First-principles data

crystal, case, method, remark, result
bare α-Al2O3(0001), "F atom (bonded to Si, and to Al of the surface; F-Si 1.89 Å, F-surface Al 1.76 Å) of intact adsorbed SiF4, coverage 0.73 per nm²", r²SCAN on r²SCAN+rVV10 geometries, "partly dissociated, with a bond stretched by over 18%; a bond of the surface opens", "Bader charge on F in the ground state -0.86 e; final-state Bader charge of F, including the core-hole charge -0.04 e; change in adsorbate Bader electron population from the ground state to the core-hole state (overestimates electron transfer) 0.14"
(111) face of silicon whose topmost atoms each carry a single hydrogen atom, "F atom (bonded to Si of the surface; one of 2 alike) of reacted ClF3 (split into ClF (with no bond to the surface) and 2 × F (on Si)), surface coverage 0.87 nm⁻²", r²SCAN on r²SCAN+rVV10 geometries, other products may be lower, "Bader charge on F in the ground state -0.86 e; final-state Bader charge of F, including the core-hole charge -0.06 e; change in adsorbate Bader electron population from the ground state to the core-hole state (overestimates electron transfer) 0.20; range (max − min) of F 1s shifts over like atoms in the initial-state approximation 0.13 eV"